Simulation summary

## GeBi2Sb2Te7 (#156), S at the Te position (S(Te)) (site 5 of 7), 1 of 21 replaced
r²SCAN+rVV10 results
remark: doubtful: it includes the strain energy of another functional's geometry
substitution energy E_sub: -0.12 eV

## ZnS (R3m), Ga substituting for Zn (site 3 of 4), 1 in 16
PET-OMat-S (machine-learned potential) results
substitution energy E_sub: 1.03 eV

## fcc In, substitutional Ge dopant (Ge(In)), 1 of 27 replaced
DFT-PBE results
substitution energy E_sub: 0.44 eV

## SnGe7 (Cm), Ga substituting for Sn, 1 in 4
DFT-PBEsol results
substitution energy E_sub: -0.15 eV

## Sn2SiGe3 (#156), Sb at the Sn position (Sb(Sn)) (next to 4 Ge), 1 of 8 replaced
DFT-PBE results
substitution energy E_sub: 0.41 eV

## MoSeTe (P-6m2), W substituting for Mo (next to 6 Te), 1 in 8
SevenNet-l3i5+D3(BJ) (machine-learned potential) results
substitution energy E_sub: 0.60 eV

## KLiTe (P4/nmm), As substituting for Te, under -1% of biaxial strain in the (001) plane, 1 in 8
MACE-MPA-0+D3(BJ) (machine-learned potential) results
substitution energy E_sub: 2.01 eV

## ScRh3B (#166), C at the B position (C(B)), 1 of 7 replaced
optB88-vdW results
remark: doubtful: it includes the strain energy of another functional's geometry
substitution energy E_sub: 0.96 eV

## NbSi3C4 (#156), Ga at the Nb position (Ga(Nb)), 1 of 4 replaced
MS2 results
remark: doubtful: it includes the strain energy of another functional's geometry
substitution energy E_sub: -0.42 eV

## Y2ScAlN4 (R-3m), Si substituting for N (next to 3 Al and 3 Y), 1 in 16
DFT-PBE results
substitution energy E_sub: 3.21 eV

## Si8C7Ge (#6), B at the Si position (B(Si)) (site 1 of 8), 1 of 16 replaced
PET-OMAD-S (machine-learned potential) results
substitution energy E_sub: 1.60 eV

## NbTa3O8 (#123), In at the Nb position (In(Nb)), 1 of 4 replaced
DFT-PBE results
remark: doubtful
substitution energy E_sub: -0.86 eV